Simulation summary

An added F atom (bonded to 2 Ga at 1.90 to 1.95 Å with an angle of 142°; 0.4 Å into the GaN from the interface at the Ga face (0001) of GaN) at an N vacancy with added F (charge 0; 0.4 Å into the GaN from the interface at the Ga face (0001) of GaN) in a stack of Al₂O₃ layer on the (0001) surface of GaN was studied in DFT-HSE06 (remark: one small model of the interface; the glass has partly ordered), where its IAO partial charge on F in the ground state equals -0.45 e.

Within DFT-HSE06, an added F atom (bonded to 1 Si at 1.57 Å; 3.0 Å into the amorphous Si2N2O from the interface) at a Si dangling bond (backed by two N and one O) with added F (charge 0; 3.2 Å into the amorphous Si2N2O from the interface) in a stack of Si₂N₂O/Si(001) (remark: one small model of the interface) is found to have an IAO partial charge on F in the ground state of -0.53 e.